Task: estimate the HSE06 hybrid DFT result for the (001) surface of Gd2CoAl4Ge2 [I4/mmm] (9.7 Å film).
Answer: calculated Eg 0.00 eV

Q: What does mBEEF give for Ti₅Ni₃ [Im-3m]?
A: The calculated Eg is 0.00 eV.

Q: What does r2SCAN+rVV10 give for Fe₃Co₃Ni [I4mm]?
A: The calculated Eg is 0.00 eV.

Q: What does HSE06 hybrid DFT give for the (100) surface of Sc5Co2In4 [Pbam] (7.5 Å film)?
A: The calculated Eg is 0.00 eV.

Q: What does HSE06 hybrid DFT give for the (010) surface of RbKC2 [Pnma] (5.7 Å film)?
A: The calculated Eg is 3.36 eV.

Q: What does HSE06 hybrid DFT give for a (10-10) film of Ti2Rh3Cu (about 7 Å thick ({211} on the underlying cubic axes))?
A: The calculated Eg is 0.00 eV.

Q: What does MS1 give for the (11-20) facet of Ti₂GaC [R-3m] (4.6 Å film)?
A: The calculated Eg is 0.00 eV.

Task: estimate the HSEsol result for LiMoOsAl [F-43m].
Answer: calculated Eg 0.00 eV